AlN(101̄0) (clean surface), surface Al atom (bonded to 3 N, and to F of the adsorbate; level with the adsorbate-free surface's top heavy atom; one of 2 alike) beside reacted XeF2 (split into Xe (on Al) and 2 × F (on Al)), coverage 1.08 per nm² | r²SCAN ΔSCF on r²SCAN+rVV10 geometries (remark: its lab check passed, but had no case like this; its calibration, in a metal, may not carry over; other products may be lower; less sure, as electrons probably drifted into a level that the hole pulls down) | binding energy Eb of the aluminum 2p3/2 level with respect to the vacuum level of the surface without adsorbates (calibrated to one measured line): 78.09 eV
clean α-Al₂O₃(11̄02), surface Al atom (bonded to 5 O, and to Cl of the adsorbate; 0.1 Å below the adsorbate-free surface's top heavy atom) beside reacted HCl (split into Cl (on Al) and H (on O)), coverage 0.82 per nm² | HSE06 ΔSCF on r²SCAN+rVV10 geometries (remark: its lab check passed, but had no case like this; its calibration, in a metal, may not carry over; other products may be lower) | binding energy Eb of the aluminum 2p3/2 level with respect to the vacuum level of the surface without adsorbates (calibrated to one measured line): 79.16 eV
clean (111) surface of aluminum, surface Al atom (bonded to 9 Al, and to B of the adsorbate; 0.1 Å above the adsorbate-free surface's top heavy atom) beside the adsorbed product of the step BH3 → BH2* + H*, coverage 0.91 per nm² | PBEsol ΔSCF on r²SCAN+rVV10 geometries (remark: its lab check passed, but had no case like this; the product may have lower forms) | Al 2p3/2 core-level binding energy (CLBE, Fermi-level reference, aligned to one measured peak): 72.52 eV | XPS chemical shift of Al 2p3/2 from the substrate component: -0.12 eV